- Ti2ZrSe2Te4 (P3m1), +1.6% biaxial strain in the (0001) plane: HSE06 hybrid DFT DOS within ~0.2 eV of EF 0.210 states/eV per atom
- K2TaCl6 (Fm-3m, cubic), under biaxial strain of +0.5% in the (110) plane: r2SCAN meta-GGA DOS within ~0.2 eV of EF 1.002 states/eV per atom, strain energy 0.065 meV atom⁻¹, avg. in-plane stress (+ = tension) 0.170 GPa
- Pd6Te (R-3m, rhombohedral): r2SCAN meta-GGA DOS within ~0.2 eV of EF 0.643 states/eV per atom
- PdCu2Cd2 (R-3m, rhombohedral): GAM DOS within ~0.2 eV of EF 0.323 states/eV per atom
- TiPt3 (Pmmn, orthorhombic): revTPSS DOS within ~0.2 eV of EF 0.432 states/eV per atom
- cubic Laves phase PuPt2: optB86b-vdW DOS within ~0.2 eV of EF 2.618 states/eV per atom, spin polarisation of the electronic states near the Fermi level 85.93 %, largest on-site spin moment 5.129 μB
- Hf3WCo2Ge3 (Amm2, orthorhombic), constrained to the Ti3WCo2Ge3 lattice: HLE17 DOS within ~0.2 eV of EF 0.503 states/eV per atom
- TiPdGe (P-62m, hexagonal), +2.4% strain along [0001], no Poisson relaxation: optB88-vdW DOS within ~0.2 eV of EF 0.598 states/eV per atom
- Ce2O2Cl5 (Cmmm, orthorhombic), under biaxial strain of -2.25% in the (010) plane: r²SCAN+D3(BJ)-ATM DOS within ~0.2 eV of EF 0.613 states/eV per atom, strain energy 12.47 meV atom⁻¹, avg. in-plane stress (+ = tension) -3.668 GPa
- Mn4FePtPd4 (P4mm, tetragonal): HISS (remark: not the ground state) DOS within ~0.2 eV of EF 0.256 states/eV per atom, spin polarisation of the electronic states near the Fermi level -9.35 %, largest on-site spin moment 4.556 μB
- Ca3CoC4 (C2/m, monoclinic): HSE06 hybrid DFT DOS within ~0.2 eV of EF 0.208 states/eV per atom
- In3As2Sb (Immm), +1% biaxial strain in the (001) plane: DFT-LDA DOS within ~0.2 eV of EF 0.544 states/eV per atom, strain energy 1.295 meV atom⁻¹, avg. in-plane stress (+ = tension) 0.869 GPa
- SrMg2AgSi (I4mm): PBEsol+SOC DOS within ~0.2 eV of EF 0.406 states/eV per atom
- LiNiGa6 (P4/mmm, tetragonal): HSE06 hybrid DFT DOS within ~0.2 eV of EF 0.222 states/eV per atom
- FeCo3 (P-6m2, hexagonal): PBEsol+SOC DOS within ~0.2 eV of EF 1.114 states/eV per atom, largest on-site spin moment 2.173 μB, maximum absolute site-resolved orbital moment m_orb 0.076 μB
- MgCeNi2P2 (P-3m1): r²SCAN+rVV10 DOS within ~0.2 eV of EF 0.463 states/eV per atom
- Ti2CoAl4 (Cm): MS-PBEl DOS within ~0.2 eV of EF 0.679 states/eV per atom
- L21 Ni2CuSn: r²SCAN+rVV10 DOS within ~0.2 eV of EF 0.513 states/eV per atom, ⟨vF⟩ 6.525 10⁵ m/s
- SrLaPt2P2 (P-3m1), +1% biaxial strain in the (0001) plane: r2SCAN meta-GGA DOS within ~0.2 eV of EF 0.199 states/eV per atom, strain energy 3.622 meV atom⁻¹, avg. in-plane stress (+ = tension) 2.661 GPa
- CsCl-type PbS: DFT-LDA DOS within ~0.2 eV of EF 0.402 states/eV per atom, ⟨vF⟩ 5.722 10⁵ m/s
- TiPt3Au2 (Cmmm, orthorhombic): WC DOS within ~0.2 eV of EF 0.495 states/eV per atom
- Y4CNS2 (P2/m), +1.6% biaxial strain in the (001) plane: DFT-LDA DOS within ~0.2 eV of EF 0.222 states/eV per atom
- VPd5 (Cmmm, orthorhombic), under biaxial strain of -0.8% in the (100) plane: DFT-LDA DOS within ~0.2 eV of EF 1.002 states/eV per atom, spin polarisation of the electronic states near the Fermi level 35.10 %, largest on-site spin moment 0.715 μB
- HfTiPd2Ge4 (P4mm): HSE06 hybrid DFT DOS within ~0.2 eV of EF 0.437 states/eV per atom, modulus of rigidity (Hill average) 67.63 GPa, modulus of elasticity (Hill average) 173.4 GPa, elastic stiffness coefficient c11 206.2 GPa, elastic stiffness coefficient c12 111.3 GPa, elastic stiffness coefficient c13 89.23 GPa